DFT-PBEsol predicts that the (100) cobalt diphosphide surface (space group P2₁/c, No. 14) (film 10.1 angstroms in thickness) has an EA of 5.16 eV.

PET-OMat-S+D3(BJ) (machine-learned potential) gives a Sn-for-Bi substitution in LuBiAl₂O₆ (space group R3, No. 146) (1 in every 4 substituted) an energy of substitution of 0.50 eV.